Relaxed structures from a DFT study of NH2 adsorbed on hydroxylated MgO(111), with 13.1 bridging OH per nm²

They can include metastable forms and reference structures, such as a clean host or a free molecule. Learned potentials proposed many of the starting structures, and made any amorphous part.

A slab (H26Mg36NO48, net moment 1 μB), relaxed in r2SCAN+rVV10 with the first 36 atoms held:
111
Lattice="10.2758 0 0 -5.1379 8.8991 0 0 0 26" pbc="T T F"
H 0.854 1.482 5
H 5.992 1.482 5
H 3.423 2.966 5
H 8.561 2.966 5
H 0.854 4.449 5
H 5.992 4.449 5
H -1.714 5.932 5
H 3.423 5.932 5
H 0.854 7.415 5
H 5.992 7.415 5
H -1.714 8.898 5
H 3.424 8.898 5
O 0.855 1.48 5.954
O 5.993 1.48 5.954
O 3.424 2.963 5.954
O 8.562 2.963 5.954
O 0.855 4.446 5.954
O 5.993 4.446 5.954
O -1.714 5.929 5.954
O 3.424 5.929 5.954
O 0.855 7.412 5.954
O 5.993 7.412 5.954
O -1.714 8.896 5.954
O 3.424 8.896 5.954
Mg 2.567 1.48 7.016
Mg 7.705 1.48 7.016
Mg -0.002 2.963 7.016
Mg 5.136 2.963 7.016
Mg 2.567 4.446 7.016
Mg 7.705 4.446 7.016
Mg -0.002 5.93 7.016
Mg 5.136 5.93 7.016
Mg -2.57 7.413 7.016
Mg 2.567 7.413 7.016
Mg -0.002 8.896 7.016
Mg 5.136 8.896 7.016
O 4.28 1.48 8.235
O 9.418 1.479 8.233
O 1.711 2.963 8.233
O 6.849 2.964 8.235
O -0.859 4.448 8.234
O 4.28 4.446 8.234
O 1.709 5.93 8.236
O 6.849 5.93 8.236
O -0.858 7.412 8.237
O 4.28 7.413 8.235
O -3.427 8.896 8.233
O 1.711 8.896 8.234
Mg 0.854 1.48 9.446
Mg 5.994 1.48 9.448
Mg 3.424 2.963 9.447
Mg 8.563 2.963 9.448
Mg 0.853 4.445 9.449
Mg 5.991 4.443 9.446
Mg -1.714 5.93 9.445
Mg 3.423 5.928 9.448
Mg 0.858 7.413 9.447
Mg 5.992 7.416 9.445
Mg -1.716 8.898 9.446
Mg 3.423 8.896 9.448
O 2.566 1.48 10.659
O 7.705 1.48 10.657
O -0.003 2.965 10.651
O 5.137 2.962 10.659
O -2.565 4.45 10.664
O 2.567 4.447 10.658
O -0.007 5.925 10.669
O 5.136 5.927 10.656
O -2.574 7.418 10.661
O 2.568 7.411 10.66
O 0 8.895 10.657
O 5.137 8.896 10.659
Mg 1.708 0.002 11.887
Mg -0.858 1.486 11.875
Mg 4.28 1.476 11.876
Mg 1.707 2.963 11.87
Mg 6.853 2.957 11.886
Mg 4.28 4.44 11.884
Mg -0.865 4.452 11.889
Mg 1.715 5.925 11.888
Mg 6.843 5.917 11.855
Mg -0.847 7.412 11.86
Mg 4.284 7.411 11.875
Mg 1.717 8.894 11.884
O 0.854 1.483 12.943
O 5.989 1.472 12.94
O 3.418 2.953 12.939
O 8.563 2.964 12.94
O 0.851 4.445 12.94
O 5.994 4.443 12.933
O 3.432 5.928 12.94
O -4.263 7.399 12.948
O 0.858 7.411 12.934
O -1.714 8.874 12.947
O 3.436 8.893 12.94
O -1.728 5.952 13.001
H -2.065 6.49 13.718
H 8.537 0.041 13.892
H 3.454 0.129 13.888
H 0.807 1.545 13.894
H 6.031 1.509 13.892
H -1.608 2.98 13.89
H 3.421 2.992 13.892
H 0.841 4.315 13.887
H 6.068 4.456 13.884
H 3.4 5.92 13.893
H 0.815 7.373 13.886
H 5.856 7.452 13.887
H -1.089 4.975 14.631
N -0.803 4.463 15.487
H -0.774 5.184 16.216

A slab (H26Mg36NO48, net moment 1 μB), relaxed in r2SCAN+rVV10 with the first 36 atoms held:
111
Lattice="10.2758 0 0 -5.1379 8.8991 0 0 0 26" pbc="T T F"
H 0.854 1.482 5
H 5.992 1.482 5
H 3.423 2.966 5
H 8.561 2.966 5
H 0.854 4.449 5
H 5.992 4.449 5
H -1.714 5.932 5
H 3.423 5.932 5
H 0.854 7.415 5
H 5.992 7.415 5
H -1.714 8.898 5
H 3.424 8.898 5
O 0.855 1.48 5.954
O 5.993 1.48 5.954
O 3.424 2.963 5.954
O 8.562 2.963 5.954
O 0.855 4.446 5.954
O 5.993 4.446 5.954
O -1.714 5.929 5.954
O 3.424 5.929 5.954
O 0.855 7.412 5.954
O 5.993 7.412 5.954
O -1.714 8.896 5.954
O 3.424 8.896 5.954
Mg 2.567 1.48 7.016
Mg 7.705 1.48 7.016
Mg -0.002 2.963 7.016
Mg 5.136 2.963 7.016
Mg 2.567 4.446 7.016
Mg 7.705 4.446 7.016
Mg -0.002 5.93 7.016
Mg 5.136 5.93 7.016
Mg -2.57 7.413 7.016
Mg 2.567 7.413 7.016
Mg -0.002 8.896 7.016
Mg 5.136 8.896 7.016
O 4.279 1.481 8.233
O 9.418 1.48 8.235
O 1.711 2.964 8.234
O 6.849 2.963 8.234
O -0.858 4.447 8.236
O 4.28 4.447 8.235
O 1.709 5.93 8.236
O 6.849 5.93 8.236
O -0.859 7.412 8.234
O 4.28 7.413 8.234
O -3.426 8.895 8.235
O 1.711 8.896 8.233
Mg 0.856 1.48 9.448
Mg 5.992 1.48 9.446
Mg 3.423 2.963 9.448
Mg 8.559 2.961 9.446
Mg 0.858 4.447 9.447
Mg 5.991 4.444 9.446
Mg -1.715 5.93 9.445
Mg 3.423 5.931 9.448
Mg 0.853 7.415 9.448
Mg 5.991 7.416 9.446
Mg -1.713 8.896 9.448
Mg 3.423 8.896 9.447
O 2.567 1.48 10.658
O 7.704 1.48 10.659
O 0 2.965 10.657
O 5.136 2.963 10.66
O 2.568 4.448 10.66
O 7.702 4.441 10.661
O -0.008 5.934 10.668
O 5.136 5.932 10.656
O -2.565 7.41 10.664
O 2.567 7.413 10.659
O -0.003 8.895 10.651
O 5.137 8.898 10.659
Mg 1.715 0.004 11.887
Mg -0.858 1.485 11.876
Mg 4.28 1.475 11.875
Mg 1.717 2.966 11.884
Mg 6.846 2.959 11.887
Mg -0.846 4.448 11.859
Mg 4.284 4.449 11.876
Mg 1.715 5.935 11.888
Mg 6.843 5.942 11.856
Mg -0.865 7.406 11.888
Mg 4.28 7.42 11.884
Mg 1.706 8.896 11.871
O 8.556 0.008 12.939
O 0.851 1.488 12.94
O 5.991 1.478 12.943
O -1.714 2.987 12.947
O 3.436 2.966 12.94
O 0.857 4.449 12.934
O 6.013 4.46 12.948
O 3.432 5.931 12.94
O -4.282 7.417 12.933
O 0.85 7.414 12.94
O -1.713 8.894 12.939
O -1.729 5.908 13.002
H -2.059 5.359 13.714
H 5.947 1.416 13.894
H 0.89 1.453 13.892
H 8.593 2.828 13.888
H 3.399 2.923 13.892
H 5.856 4.408 13.888
H 0.813 4.489 13.886
H 3.396 5.941 13.893
H -4.211 7.403 13.884
H 0.824 7.538 13.888
H -1.603 8.885 13.889
H 3.416 8.863 13.892
H -1.117 6.892 14.635
N -0.824 7.402 15.489
H -0.888 6.703 16.237

A slab (H26Mg36NO48, net moment 1 μB), relaxed in r2SCAN+rVV10 with the first 36 atoms held:
111
Lattice="10.2758 0 0 -5.1379 8.8991 0 0 0 26" pbc="T T F"
H 0.854 1.482 5
H 5.992 1.482 5
H 3.423 2.966 5
H 8.561 2.966 5
H 0.854 4.449 5
H 5.992 4.449 5
H -1.714 5.932 5
H 3.423 5.932 5
H 0.854 7.415 5
H 5.992 7.415 5
H -1.714 8.898 5
H 3.424 8.898 5
O 0.855 1.48 5.954
O 5.993 1.48 5.954
O 3.424 2.963 5.954
O 8.562 2.963 5.954
O 0.855 4.446 5.954
O 5.993 4.446 5.954
O -1.714 5.929 5.954
O 3.424 5.929 5.954
O 0.855 7.412 5.954
O 5.993 7.412 5.954
O -1.714 8.896 5.954
O 3.424 8.896 5.954
Mg 2.567 1.48 7.016
Mg 7.705 1.48 7.016
Mg -0.002 2.963 7.016
Mg 5.136 2.963 7.016
Mg 2.567 4.446 7.016
Mg 7.705 4.446 7.016
Mg -0.002 5.93 7.016
Mg 5.136 5.93 7.016
Mg -2.57 7.413 7.016
Mg 2.567 7.413 7.016
Mg -0.002 8.896 7.016
Mg 5.136 8.896 7.016
O 4.28 1.48 8.234
O 9.417 1.479 8.234
O 1.712 2.963 8.233
O 6.849 2.962 8.236
O -0.858 4.447 8.233
O 4.28 4.447 8.235
O 1.711 5.93 8.234
O 6.849 5.93 8.234
O -0.858 7.413 8.235
O 4.28 7.413 8.236
O -3.428 8.896 8.236
O 1.711 8.896 8.236
Mg 0.854 1.482 9.448
Mg 5.991 1.483 9.446
Mg 3.424 2.963 9.448
Mg 8.563 2.963 9.448
Mg 0.854 4.446 9.446
Mg 5.994 4.447 9.448
Mg -1.714 5.929 9.448
Mg 3.422 5.928 9.446
Mg -4.28 7.413 9.447
Mg 0.854 7.41 9.446
Mg -1.715 8.898 9.448
Mg 3.424 8.896 9.445
O 5.137 -0.001 10.657
O 10.269 0.001 10.667
O 2.567 1.48 10.658
O 7.711 1.477 10.665
O -0.002 2.962 10.651
O 5.137 2.965 10.659
O 2.567 4.447 10.659
O 7.705 4.446 10.658
O -0.001 5.929 10.66
O 5.138 5.931 10.657
O -2.57 7.415 10.66
O 2.564 7.408 10.661
Mg 1.715 0.003 11.888
Mg 6.844 0.009 11.857
Mg 4.28 1.487 11.884
Mg 9.413 1.473 11.887
Mg 1.707 2.962 11.872
Mg 6.853 2.97 11.887
Mg -0.857 4.441 11.874
Mg 4.28 4.451 11.876
Mg -3.421 5.933 11.884
Mg 1.708 5.925 11.887
Mg -0.854 7.415 11.876
Mg 4.293 7.414 11.858
O 0.851 1.481 12.939
O 5.994 1.484 12.933
O 3.419 2.975 12.939
O 8.564 2.961 12.94
O 0.854 4.444 12.943
O 5.989 4.455 12.94
O -1.702 5.932 12.94
O 3.425 5.954 12.948
O -4.28 7.415 12.934
O 0.876 7.427 12.948
O -1.705 8.898 12.94
O 3.411 8.874 13.003
H 3.082 8.32 13.712
H 3.392 0.01 13.893
H 6.062 1.468 13.885
H 0.814 1.598 13.888
H 3.412 2.928 13.892
H -1.598 2.958 13.889
H 0.813 4.379 13.894
H 6.026 4.421 13.893
H 3.456 5.793 13.888
H -1.739 5.893 13.892
H 0.718 7.373 13.888
H 5.951 7.46 13.885
H 9.152 0.957 14.636
N -0.827 1.463 15.491
H 9.252 0.807 16.255

A slab (H26Mg36NO48, net moment 1 μB), relaxed in r2SCAN+rVV10 with the first 36 atoms held:
111
Lattice="10.2758 0 0 -5.1379 8.8991 0 0 0 26" pbc="T T F"
H 0.854 1.482 5
H 5.992 1.482 5
H 3.423 2.966 5
H 8.561 2.966 5
H 0.854 4.449 5
H 5.992 4.449 5
H -1.714 5.932 5
H 3.423 5.932 5
H 0.854 7.415 5
H 5.992 7.415 5
H -1.714 8.898 5
H 3.424 8.898 5
O 0.855 1.48 5.954
O 5.993 1.48 5.954
O 3.424 2.963 5.954
O 8.562 2.963 5.954
O 0.855 4.446 5.954
O 5.993 4.446 5.954
O -1.714 5.929 5.954
O 3.424 5.929 5.954
O 0.855 7.412 5.954
O 5.993 7.412 5.954
O -1.714 8.896 5.954
O 3.424 8.896 5.954
Mg 2.567 1.48 7.016
Mg 7.705 1.48 7.016
Mg -0.002 2.963 7.016
Mg 5.136 2.963 7.016
Mg 2.567 4.446 7.016
Mg 7.705 4.446 7.016
Mg -0.002 5.93 7.016
Mg 5.136 5.93 7.016
Mg -2.57 7.413 7.016
Mg 2.567 7.413 7.016
Mg -0.002 8.896 7.016
Mg 5.136 8.896 7.016
O 4.28 1.479 8.236
O 9.417 1.48 8.235
O 1.711 2.963 8.234
O 6.848 2.963 8.234
O -0.858 4.448 8.235
O 4.28 4.446 8.235
O 1.711 5.93 8.236
O 6.849 5.929 8.233
O -0.857 7.413 8.234
O 4.28 7.413 8.233
O -3.427 8.897 8.234
O 1.71 8.896 8.236
Mg 0.855 1.48 9.447
Mg 5.991 1.483 9.447
Mg 3.422 2.962 9.448
Mg 8.56 2.965 9.448
Mg 0.853 4.444 9.446
Mg 5.993 4.447 9.448
Mg -1.715 5.931 9.448
Mg 3.426 5.93 9.446
Mg 0.854 7.413 9.445
Mg 5.993 7.412 9.446
Mg -1.715 8.894 9.449
Mg 3.426 8.896 9.446
O 2.567 1.48 10.659
O 7.703 1.481 10.657
O -0.003 2.963 10.659
O 5.134 2.963 10.66
O 2.565 4.446 10.656
O 7.705 4.447 10.657
O -0.002 5.936 10.664
O 5.136 5.93 10.659
O -2.569 7.413 10.652
O 2.573 7.413 10.66
O -0.003 8.889 10.669
O 5.136 8.895 10.659
Mg 6.842 0.006 11.86
Mg 4.274 1.482 11.888
Mg 9.414 1.478 11.875
Mg 1.705 2.961 11.885
Mg 6.844 2.967 11.883
Mg -0.866 4.447 11.886
Mg 4.276 4.449 11.876
Mg -3.422 5.932 11.875
Mg 1.703 5.919 11.857
Mg -0.85 7.41 11.89
Mg 4.285 7.412 11.887
Mg -3.426 8.892 11.87
O 0.848 1.47 12.94
O 5.989 1.481 12.934
O 3.418 2.969 12.94
O 8.557 2.956 12.94
O 0.851 4.445 12.934
O 5.984 4.455 12.94
O -1.715 5.931 12.94
O 3.402 5.94 12.947
O -4.281 7.413 12.942
O -1.714 8.892 12.941
O 3.403 8.885 12.947
O 0.879 7.411 12.998
H 1.502 7.403 13.725
H 8.663 0.089 13.888
H 5.981 1.433 13.886
H 0.876 1.497 13.893
H 3.426 2.946 13.894
H -1.709 3.013 13.892
H 0.822 4.519 13.884
H 6.044 4.451 13.892
H 3.522 5.836 13.888
H -1.749 6.028 13.89
H -4.207 7.4 13.894
H -1.828 8.836 13.888
H -0.301 7.47 14.633
N -0.877 7.446 15.495
H -0.303 7.929 16.194

A slab (H26Mg36NO48, net moment 1 μB), relaxed in r2SCAN+rVV10 with the first 36 atoms held:
111
Lattice="10.2758 0 0 -5.1379 8.8991 0 0 0 26" pbc="T T F"
H 0.854 1.482 5
H 5.992 1.482 5
H 3.423 2.966 5
H 8.561 2.966 5
H 0.854 4.449 5
H 5.992 4.449 5
H -1.714 5.932 5
H 3.423 5.932 5
H 0.854 7.415 5
H 5.992 7.415 5
H -1.714 8.898 5
H 3.424 8.898 5
O 0.855 1.48 5.954
O 5.993 1.48 5.954
O 3.424 2.963 5.954
O 8.562 2.963 5.954
O 0.855 4.446 5.954
O 5.993 4.446 5.954
O -1.714 5.929 5.954
O 3.424 5.929 5.954
O 0.855 7.412 5.954
O 5.993 7.412 5.954
O -1.714 8.896 5.954
O 3.424 8.896 5.954
Mg 2.567 1.48 7.016
Mg 7.705 1.48 7.016
Mg -0.002 2.963 7.016
Mg 5.136 2.963 7.016
Mg 2.567 4.446 7.016
Mg 7.705 4.446 7.016
Mg -0.002 5.93 7.016
Mg 5.136 5.93 7.016
Mg -2.57 7.413 7.016
Mg 2.567 7.413 7.016
Mg -0.002 8.896 7.016
Mg 5.136 8.896 7.016
O 4.283 1.482 8.235
O 9.416 1.482 8.225
O 1.712 2.963 8.233
O 6.85 2.969 8.24
O -0.859 4.45 8.241
O 4.277 4.444 8.234
O 1.705 5.928 8.241
O 6.851 5.928 8.237
O -0.856 7.412 8.241
O 4.275 7.41 8.225
O -3.421 8.892 8.229
O 1.71 8.898 8.233
Mg 3.423 0.007 9.442
Mg 0.856 1.479 9.444
Mg 8.561 2.953 9.442
Mg 0.866 4.441 9.449
Mg 5.982 4.44 9.445
Mg -1.714 5.93 9.442
Mg 0.866 7.418 9.45
Mg 5.983 7.419 9.431
Mg 3.422 8.896 9.448
Mg 5.995 1.481 9.459
Mg 3.422 2.964 9.46
Mg 3.418 5.929 9.454
O -0.001 2.961 10.637
O 5.128 5.926 10.633
O 5.139 8.891 10.612
O 5.138 0.002 10.658
O 2.572 1.476 10.652
O 7.705 1.488 10.655
O 5.141 2.969 10.672
O 2.563 4.447 10.673
O -2.562 4.467 10.694
O -0.02 5.927 10.698
O -2.556 7.395 10.671
O 2.557 7.41 10.657
Mg -0.838 4.4 11.818
Mg 6.774 5.956 11.815
Mg -0.834 7.46 11.82
Mg 1.683 0.004 11.876
Mg 4.277 1.478 11.897
Mg 9.422 1.465 11.875
Mg 1.696 2.935 11.911
Mg 6.85 2.954 11.91
Mg 4.276 4.448 11.902
Mg 1.728 5.922 11.917
Mg 4.289 7.43 11.881
Mg 1.748 8.893 11.917
O 8.569 0 12.948
O 0.841 1.48 12.944
O 5.986 1.471 12.944
O -1.711 3.019 12.949
O 3.425 2.961 12.947
O 0.804 4.464 12.95
O 6.038 4.478 12.939
O 3.436 5.931 12.946
O -4.246 7.394 12.943
O -1.724 8.851 12.94
O 0.805 7.383 12.951
N -1.737 6.019 13.383
H 0.651 1.101 13.837
H 5.77 7.784 13.835
H 3.858 8.874 13.843
H 3.245 0.073 13.874
H 6.073 1.449 13.895
H -1.564 2.754 13.856
H 3.385 2.924 13.901
H 0.915 4.227 13.869
H 5.949 4.564 13.886
H 3.544 6.132 13.874
H -2.444 6.57 13.882
H 0.912 7.5 13.893
H -1.139 5.554 14.064
O 5.172 8.815 14.911
H 5.178 8.74 15.867

A slab (H26Mg36NO48, net moment 1 μB), relaxed in r2SCAN+rVV10 with the first 36 atoms held:
111
Lattice="10.2758 0 0 -5.1379 8.8991 0 0 0 26" pbc="T T F"
H 0.854 1.482 5
H 5.992 1.482 5
H 3.423 2.966 5
H 8.561 2.966 5
H 0.854 4.449 5
H 5.992 4.449 5
H -1.714 5.932 5
H 3.423 5.932 5
H 0.854 7.415 5
H 5.992 7.415 5
H -1.714 8.898 5
H 3.424 8.898 5
O 0.855 1.48 5.954
O 5.993 1.48 5.954
O 3.424 2.963 5.954
O 8.562 2.963 5.954
O 0.855 4.446 5.954
O 5.993 4.446 5.954
O -1.714 5.929 5.954
O 3.424 5.929 5.954
O 0.855 7.412 5.954
O 5.993 7.412 5.954
O -1.714 8.896 5.954
O 3.424 8.896 5.954
Mg 2.567 1.48 7.016
Mg 7.705 1.48 7.016
Mg -0.002 2.963 7.016
Mg 5.136 2.963 7.016
Mg 2.567 4.446 7.016
Mg 7.705 4.446 7.016
Mg -0.002 5.93 7.016
Mg 5.136 5.93 7.016
Mg -2.57 7.413 7.016
Mg 2.567 7.413 7.016
Mg -0.002 8.896 7.016
Mg 5.136 8.896 7.016
O 4.28 1.48 8.235
O 9.418 1.48 8.233
O 1.711 2.963 8.233
O 6.849 2.963 8.233
O -0.858 4.449 8.237
O 4.28 4.446 8.233
O 1.708 5.93 8.237
O 6.849 5.93 8.235
O -0.858 7.412 8.237
O 4.28 7.413 8.233
O -3.427 8.896 8.235
O 1.71 8.896 8.235
Mg 0.855 1.48 9.447
Mg 5.991 1.481 9.446
Mg 3.423 2.963 9.446
Mg 8.562 2.963 9.447
Mg 0.854 4.446 9.449
Mg 5.992 4.444 9.444
Mg 3.423 5.93 9.445
Mg 5.992 7.415 9.445
Mg 3.425 8.896 9.445
Mg -1.713 5.931 9.45
Mg 0.853 7.413 9.451
Mg -1.714 8.896 9.45
O 2.568 1.479 10.659
O 7.706 1.48 10.657
O -0.002 2.963 10.655
O 5.136 2.962 10.659
O 2.569 4.447 10.651
O 7.703 4.443 10.657
O -0.009 5.935 10.681
O 5.136 5.93 10.655
O -2.571 7.414 10.662
O 2.571 7.413 10.655
O -0.003 8.895 10.662
O 5.137 8.896 10.659
Mg 4.28 1.481 11.883
Mg 9.419 1.479 11.876
Mg 1.713 2.962 11.873
Mg 6.85 2.961 11.882
Mg -0.855 4.438 11.887
Mg 4.282 4.447 11.875
Mg 1.716 5.923 11.877
Mg 6.848 5.929 11.851
Mg -0.861 7.418 11.902
Mg 4.282 7.41 11.88
Mg -3.428 8.898 11.883
Mg 1.713 8.897 11.861
O 3.422 0.001 12.945
O 0.853 1.478 12.94
O 5.995 1.473 12.939
O 3.429 2.967 12.94
O 8.561 2.957 12.942
O 0.864 4.436 12.934
O 6.006 4.454 12.94
O 3.428 5.928 12.941
O -4.273 7.404 12.938
O 0.864 7.411 12.949
O 3.419 8.889 12.94
O -1.712 5.923 12.967
H -2.077 5.843 13.845
H 8.594 0.041 13.892
H 0.859 1.531 13.892
H 6.003 1.5 13.892
H -1.664 2.991 13.894
H 3.379 2.978 13.893
H 0.903 4.45 13.888
H 5.91 4.427 13.889
H 3.358 5.9 13.892
H 5.938 7.426 13.889
H 1.074 7.551 13.869
H -1.714 8.895 13.899
H -0.205 6.07 14.536
N 0.133 5.852 15.487
H -0.341 6.539 16.085
